initially bare monoclinic WO3(001), after adsorbing 2.8 HCl per nm², 1.08 nm² cell
functional: r2SCAN+rVV10
remark: from a provisional projection
mean Cl-W ICOHP (added Cl bonded to 1 W): -4.20 eV
mean Cl-W bond order ICOBI (added Cl bonded to 1 W): 0.68

Zn atom at the Mo/Ta coincidence interface with Mo(110) ∥ bcc Ta(110), one solute atom per 0.63 nm², matched at 9:8 surface cells, rotated by 19.5°, Ta strained by 1.1% and 1.1%
functional: r²SCAN
remark: not checked against measurements; an idealized interface, with no sites tried inside the Ta; an atom of the conductor has entered the other material
free-surface segregation energy from a substitutional site in bulk Mo (negative if bound) (solute on the Ta fracture surface): -1.88 eV

H at an interstitial site in amorphous In-Si-Zn oxide (In:Si:Zn = 3:1:2 at. ratio), mean over sites, Fermi level at the conduction band minimum, against ½H2
functional: HSE06 (relaxed in HSE06)
remark: a learned potential made the glass; not checked against measurements
formation energy (charge +1): -0.63 eV
formation energy (charge -1, counting only the hydride at -1): 0.91 eV

a-Ga-Zn-O (cation ratio Ga:Zn = 2:1), Ga atom (bonded to 5 O; 4.00 Å from the defect) at interstitial H (charge -1; as a hydroxyl; nearest metals Zn at 2.3 Å, Ga at 2.4 Å, Ga at 2.5 Å, Zn at 2.6 Å and Ga at 3.3 Å)
functional: HSE06 on r2SCAN geometries
remark: such values missed their lab check; a learned potential made the glass; it may ionize in a larger cell; metals trap two of the electrons
quadrupole coupling C_Q of ⁷¹Ga: 10.2 MHz